Calculated properties

crystal	case	method	remark	energy change on adsorption of the intact molecule (negative if bound) [eV]
clean Ru(0001)	isopropoxodimethylaluminium adsorbed on a full inhibitor layer of butanethiol (bound by BuSH → C4H9S* + ½ H2; 5.7 per nm²), less one molecule per cell,, 1.57 nm² cell	rev-vdW-DF2//r2SCAN+rVV10	not checked against measurements	-0.50
a-SiO2 (4.1 OH/nm²)	trimethylaluminium adsorbed on a full inhibitor layer of (dimethylamino)trimethylsilane (bound by SiMe3(NMe2) + H* → SiC3H9* + C2H7N; 2.8 per nm²), less one molecule per cell,, 1.45 nm² cell	rev-vdW-DF2//r2SCAN+rVV10	not checked against measurements; one patch of a glass that a learned potential made; the slab has a lower form	-0.78